According to PBE, the (110) surface of B3 AlP (7.7 Å film) has a calculated band-gap energy of 1.41 eV. As measured, bulk AlP (F-43m) has a band gap of 2.45 eV (300 K). According to HSE06@PBE, the (010) surface of Ga2S2Se in Cc (13.1 Å film) has a calculated band-gap energy of 2.44 eV. According to PBEsol, Ni2FeMn in I-4m2, no. 119 has a calculated band-gap energy of 0.00 eV. According to WC, ferroelectric orthorhombic HfO2 has a calculated band-gap energy of 4.24 eV. As measured, HfO2 (phase not stated) has a band gap of 6.0 eV. At the HSE06 level, the (100) surface of HgGeSe2 in Pmn21 (7.8 Å film) (remark: doubtful) shows a calculated band-gap energy of 0.78 eV. According to HSE06, CuPt-ordered In2PAs has a calculated band-gap energy of 0.87 eV. At the HSE06@PBE level, Ba2RbCsI6 in Pmn2_1, no. 31 shows a calculated band-gap energy of 4.58 eV. According to r²SCAN, the (010) surface of W2MoGe2Si4 in C2/m (9.1 Å film) has a calculated band-gap energy of 0.00 eV. At the PBEsol level, the (0001) surface of β-Si3N4 (4.4 Å film) shows a calculated band-gap energy of 1.28 eV. When bulk Si3N4 (amorphous) is measured, the band gap is 5.0 eV (298 K). At the GW (G0W0@PBEsol) level, Pd2Ba2LiNaH6 in P-3m1, no. 164 shows a calculated band-gap energy of 2.11 eV. According to SCAN, the (11-20) surface of GaBP2 in P3m1, no. 156 (3.5 Å film) has a calculated band-gap energy of 1.47 eV. At the HSE06@PBE level, a sheet of MoSeTe in R3m, no. 160 (3 layers) shows a calculated band-gap energy of 0.75 eV.